Calculated properties

C vacancy with added H near the interface of nitrided SiO2 on the polar faces of 4H-SiC, 3.8 Å into the 4H-SiC from interface 1, the Si face, (0001), of 4H-SiC against nitrided SiO2 by HISS (remark: one site in one model; the passivant doesn't stay bonded at the defect; the defect moves or rebonds away from this site; the same calculation in HSE06 missed its lab check) => trap energy E$_{T}$ − E$_{V}$ for the 0/-1 transition, with E$_{V}$ of 4H-SiC 2.73 eV